Computed values

Task: estimate the HSE result for fluorine on the oxygen site (FO) in ordered Hf0.5Zr0.5O2 [P-1, triclinic] (ordered alloy, 2i site coordinated by 1 Hf, 2 Zr and 1 O, mean distance 2.20 Å) (remark: a further charge may be stable; this method missed its lab check).
Answer: most positive stable charge 1 e and lowest thermodynamically stable charge state 0.00 e